Q: What does r2SCAN meta-GGA give for monoclinic Pd8SnGe2 (space group C2/m)?
A: The mean Bader basin volume (Pd) is 16.3 Å³, the mean Bader basin volume (Sn) is 16.4 Å³ and the mean Bader basin volume (Ge) is 12.4 Å³.

Q: What does r2SCAN meta-GGA give for orthorhombic Mg6RhCu5 (space group Cmmm)?
A: The volume is 15.1 Å³/atom.

Task: estimate the r2SCAN meta-GGA result for monoclinic LaAgGeTe3 (space group P2_1/m).
Answer: r2SCAN gap without the coupling 1.18 eV

Q: What does r2SCAN meta-GGA give for tetragonal Hf4MoPd3 (space group P4/mmm)?
A: The shear modulus is 40.8 GPa, the Young's modulus is 113 GPa, the Poisson ratio is 0.38, the density is 12.9 g/cm³, the hydrostatic bulk modulus is 161 GPa and the universal anisotropy index is 0.18.

Q: What does r2SCAN meta-GGA give for monoclinic Tm3Cu4Sn4 (space group C2/m)?
A: The states at Fermi level with spin-orbit coupling is 0.21 per eV per atom.

Q: What does r2SCAN+U give for triclinic Zn9Mn3(PO4)8 (space group P-1)?
A: The magnetic moment is 0.10 μB/atom.

Q: What does r2SCAN meta-GGA give for TiO(SO4) (space group C2/c)?
A: The electron density of states mass is 6.9 m_e, the effective density of conduction states at 300 K is 4.5e+20 per cm³, the distance to the next conduction band is 0.00 eV, the hole mass is 6.2 m_e, the hole density of states mass is 9.2 m_e and the effective density of valence states at 300 K is 7.1e+20 per cm³.

Task: estimate the r2SCAN meta-GGA result for monoclinic Ca4Pt2Zn3 (space group C2/m).
Answer: absorption of a small sphere in water (400 to 700 nm) 34 μm²/μm³ and absorption of a small sphere in water (700 to 1350 nm) 5.9 μm²/μm³

Task: estimate the r2SCAN meta-GGA result for monoclinic Ba3Ag2In4 (space group C2/m).
Answer: formation energy -0.49 eV/atom

Q: What does r2SCAN+rVV10 give for trigonal HgAlSeBr (space group P3m1)?
A: The formation energy is -0.77 eV/atom.

Q: What does r2SCAN meta-GGA give for Zr5Mn4Fe (space group P4/mmm)?
A: The wavelength (dip in reflectance) is 490 nm and the reflectance (dip in reflectance) is 43 %.

Q: What does r2SCAN meta-GGA give for hexagonal Y3Pd2PtSn3 (space group P-62m)?
A: The states at Fermi level with spin-orbit coupling is 0.33 per eV per atom.

Q: What does r2SCAN+U give for monoclinic Cs2RbPuBr6 (space group P2_1/c)?
A: The computed least direct gap is 2.03 eV and the computed band gap with spin-orbit coupling is 1.86 eV.

Task: estimate the r2SCAN meta-GGA result for orthorhombic BaAu5Ga3 (space group Cmcm).
Answer: unscreened plasma energy of free electrons 3.86 eV, least unscreened plasma energy over polarisations 3.31 eV, lowest plasmon 10.88 eV, plasmonic quality −ε1/ε2 at 633 nm 0.65, sunlight absorbed by an opaque piece 34 % and daylight through a 10 nm film 28 %

Q: What does r2SCAN+rVV10 give for rhombohedral Li2PbHgBr6 (space group R3)?
A: The hole mass (in the ab plane) is 1.5 m_e and the hole mass (along c) is 8.8 m_e.

Q: What does r2SCAN meta-GGA give for rocksalt yttrium monoarsenide?
A: The reflectance (450 nm) is 35 %, the reflectance (550 nm) is 35 %, the reflectance (633 nm) is 37 % and the reflectance (650 nm) is 38 %.